{"formula": "wurtzite GaN", "sg": "P63mc", "case": "B on Ga's site next to Fe on Ga's site, charge -1, spin 2, about C1 symmetry, nucleus: N with 3 Ga at 1.91 Å and 1 Fe at 2.06 Å, 2.06 Å from the atom with the most spin", "xc": "DFT-HSE06", "isotropic ¹⁴N hfcc [MHz]": 3.18, "nitrogen-14 anisotropic hyperfine parameter (A∥ − a)/2 [MHz]": 0.58, "¹⁴N NQCC [MHz]": -1.36, "η_EFG": 0.21, "spin density integrated over the atom's Voronoi cell [electrons]": 0.057, "spin-up minus spin-down s occupation in the atom's PAW sphere [electrons]": 0.004}
{"formula": "w-aluminium nitride", "case": "B replacing Al adjacent to Ca replacing Al, charge 0, spin 1/2, about Cs symmetry, nucleus: N with 1 B at 1.44 Å, 2 Al at 1.89 Å and 1 Ca at 2.25 Å, 3.36 Å from the atom with the most spin", "xc": "PBEsol on HSE06 geometries", "isotropic ¹⁴N hfcc [MHz]": 1.05, "nitrogen-14 anisotropic hyperfine parameter (A∥ − a)/2 [MHz]": 1.98, "¹⁴N NQCC [MHz]": 0.84, "spin density integrated over the atom's Voronoi cell [electrons]": 0.038}
{"formula": "hexagonal boron nitride", "case": "Mg replacing B adjacent to antisite N on the B sublattice, at the measured lattice, charge +2, spin 1/2, about C1 symmetry, nucleus: N with 2 B at 1.43 Å and 1 Mg at 1.97 Å, with the most spin", "xc": "DD-PBE0 on HSE06 geometries", "isotropic ¹⁴N hfcc [MHz]": 39.5, "nitrogen-14 anisotropic hyperfine parameter (A∥ − a)/2 [MHz]": 33.7, "¹⁴N NQCC [MHz]": 4.18, "spin density integrated over the atom's Voronoi cell [electrons]": 0.660}
{"formula": "disilicon dinitride oxide (Si2N2O)", "sg": "No. 36", "case": "Al replacing Si adjacent to antisite O on the N sublattice, charge -1, spin 1/2, about C1 symmetry, nucleus: N with 3 Si at 1.72 to 1.74 Å, 1.74 Å from the atom with the most spin", "xc": "r²SCAN on HSE06 geometries", "remark": "this charge is never the stable one; in a test radical the isotropic part was over 25% off the all-electron value", "isotropic ¹⁴N hfcc [MHz]": 27.2, "nitrogen-14 anisotropic hyperfine parameter (A∥ − a)/2 [MHz]": 3.32}
{"formula": "beta-Si3N4", "sg": "P63/m", "case": "Pb on Si's site, charge -1, spin 1/2, about Cs symmetry, nucleus: N with 2 Si at 1.66 Å and 1 Pb at 2.13 Å, 2.13 Å from the atom with the most spin", "xc": "PBEsol on HSE06 geometries", "remark": "this charge is never the stable one", "isotropic ¹⁴N hfcc [MHz]": 32.1, "nitrogen-14 anisotropic hyperfine parameter (A∥ − a)/2 [MHz]": 4.85, "¹⁴N NQCC [MHz]": -1.96, "spin density integrated over the atom's Voronoi cell [electrons]": 0.096}